Calculated properties

formula & space group & system & method & result \\
\hline
InCu$_6$Y$_6$Ge$_2$ & C2/m & - & BEEF-vdW & electronic density of states near the Fermi level (within about 0.4 eV) 0.673 states/eV per atom \\
CO$_2$ & Pbcn & P = 3 GPa & HSE06+D3 & largest C–ligand distance in the first coordination shell 1.160 angstrom \\